B3LYP-D4/C-PCM run on the first transition state in the aqueous cleavage of the Si-N bond of Si(NHSiH3)2(NH2)-NHSiH3 (a cluster model of silicon nitride) by HF2⁻ with NH4⁺, 3 further explicit waters, etchant at 1 mol/L, its parts already together, associative path; at this point: Si-F forms finished: Si-N distance (bond to the leaving group) = 1.750 Å, magnitude of the imaginary frequency = 114 cm-1, Si-F distance (forming bond) = 2.272 Å, angle between the forming bond and the bond to the leaving group = 174 degrees
r2SCAN ΔSCF run on HZO (HfZrO4) in Pc, Sr_Hf-Y_Hf associate, polar orthorhombic phase, Hf and Zr in alternate (001) planes, charge -1, atom: O with 1 O at 1.49 Å, 1 Zr at 2.14 Å, 1 Y at 2.24 Å and 1 Sr at 2.48 Å, 2.2 Å from the defect (remark: such values missed their lab check; less sure, as charge may have moved towards the hole) finished: core-level O 1s binding-energy shift (relative to the same site in the perfect crystal) = 2.77 eV, core-level O 1s binding-energy shift (relative to the mean over O's sites in the perfect crystal) = 2.54 eV, final-state (screening) part of the O 1s shift (relative to the same site in the perfect crystal) = 0.00 eV
ωB97X-D3(BJ) run on pre-reactive complex for the protonolysis reaction Hf(NH2)3Cl + NH3 → Hf(NH2)4 + HCl in the gas phase, total electron spin 0 finished: H-Cl distance (bond that the reaction forms) = 3.10 Å, H-Cl Mayer bond order (bond that the reaction forms) = 0.00
PBE0-D3(BJ)//ωB97X-D3(BJ) run on gas-phase protolysis MoH2Cp2 + HN(CH3)2 → MoH(N(CH3)2)Cp2 + H2 (remark: the same calculation in ωB97M-V missed its lab check on activation energies) finished: activation enthalpy at 298 K (from separated reactants, singlet path) = 268.6 kJ/mol
r2SCAN run on amorphous In-Ga-Zn oxide (In:Ga:Zn = 3:2:1), O atom (of a hydroxyl; neighbours Ga at 1.88 Å (which has 4 O), Zn at 2.07 Å (5 O); H at 0.969 Å; 0.97 Å from the defect) at interstitial H (charge +1; as a hydroxyl; nearest metals Ga at 2.4 Å, Zn at 2.5 Å, Ga at 2.8 Å, Zn at 2.9 Å and Ga at 3.1 Å) (remark: such values missed their lab check; a learned potential made the glass; the sign means little, as η is near 1) finished: quadrupole coupling C_Q of ¹⁷O = -6.53 MHz, field-gradient asymmetry η = 0.92
RPBE ΔSCF on r2SCAN+rVV10 geometries run on 0.25 ML O(hcp)/Ru(0001)-(2×2), C atom (bonded to 3 F, and to Ru of the surface) of intact adsorbed CF3, adsorption density 0.99 nm⁻² (remark: not checked against measurements) finished: core-level C 1s binding-energy shift (relative to C bonded to 4 H in gaseous CH4, after adding the adsorbate-free surface's work function) = 3.03 eV
ωB97M-V//r2SCAN+rVV10 run on CoCp(CO)2 adsorbed on Si(110), with one H on each top Si atom, molecularly adsorbed at 0.80 per nm² (remark: not checked against measurements) finished: adsorption energy (negative if bound) = -0.49 eV
r2SCAN+rVV10 run on SrTiO3 (amorphous), reaction Sr-O + NH3 → Sr-NH2 + H-O of one molecule with one Sr-O bond, at one 2.5 Å bond picked as typical, with the attacked Sr bonded to 8 O, and the leaving O to 1 Ti and 4 Sr at angles of 87°, 95°, 104° and 105° to the bond, before the molecule comes (remark: a learned potential made the glass) finished: Bader charge of the attacked Sr = 1.60 e, Bader charge of the leaving O = -1.30 e
r2SCAN+rVV10//rev-vdW-DF2 run on the reaction HF* → F* + H* on Si-terminated HfSi(210) (axes b < c < a) (remark: the same calculation in rev-vdW-DF2 missed its lab check) finished: activation barrier from the adsorbed reactant = 0.04 eV, energy of the transition state relative to the gas-phase reactant = -0.71 eV
rev-vdW-DF2 run on the reaction Rh(acac)(CO)2(g) + 2 O3(g) → Rh(s) + 3 CO2(g) + 4 CO(g) + 7/2 H2(g), acac: acetylacetonate (remark: this method missed its lab check, putting depositions too far uphill) finished: electronic reaction energy = -9.95 eV, reaction free energy with each gas at 1 bar (200 °C) = -15.59 eV, reaction free energy with each gas at 1 bar (300 °C) = -16.60 eV, reaction free energy with each gas at 1 bar (400 °C) = -17.60 eV
rev-vdW-DF2 run on aminated monoclinic HfO2(001) bearing 3.8 μ-NH2 and 3.8 μ-OH per nm², band of the wag of NH2 bonded to two Hf (mixed with the twist of NH2 bonded to two Hf; one mode per cell) at the reacting site before the step N-H* + SiMe3(NMe2) → N-SiMe3* + HNMe2, computational cell 1.1 nm² in area (remark: such values missed their lab check in r2SCAN+rVV10) finished: harmonic wavenumber = 711 cm-1
r2SCAN+rVV10 run on hydroxylated α-Al2O3(0001) surface (15.3 bridging OH nm⁻²), reaction O-H* + Sb(NMe2)3 → O-Sb(NMe2)2* + HNMe2 (first ligand exchange), slab model with a 1.37 nm² lateral cell finished: Bader charge of the reacting H atom at the transition state = 0.56 e, Bader charge of the reacting Sb atom at the transition state = 1.71 e, Bader charge of the reacting N atom at the transition state = -1.20 e
r2SCAN with semicore states run on amorphous 5:1:6 indium-gallium-zinc oxide, O atom (bonded to 1 In, 1 Ga and 2 Zn at 1.88 to 2.27 Å), non-defective cell, melt-quench realization 6 (remark: such values missed their lab check; a learned potential made the glass) finished: quadrupole coupling C_Q of ¹⁷O = -2.57 MHz
ωB97X-D3(BJ) run on the transition state of the gas-phase abstraction Si(CH3)4 + H → Si(CH2)(CH3)3 + H2, doublet path finished: C-H distance (breaking bond) = 1.38 Å, C-H Mayer bond order (breaking bond) = 0.44, H-H distance (forming bond) = 0.94 Å, H-H Mayer bond order (forming bond) = 0.52
r2SCAN+rVV10 run on NH2 adsorbed on diamond(111), with one H on each top C atom, coverage 1.14 per nm², reacted: NH3 (with H from the surface, unbound) (remark: not checked against measurements; other products may be lower) finished: reactive adsorption energy from the gas (negative if exothermic) = -0.66 eV
LAK on r2SCAN geometries run on amorphous 1:2:1 indium-gallium-zinc oxide, O atom (bonded to 2 In, 1 Ga and 1 Zn at 1.84 to 2.59 Å), non-defective cell, melt-quench realization 7 (remark: such values missed their lab check; a learned potential made the glass) finished: quadrupole coupling C_Q of ¹⁷O = 3.45 MHz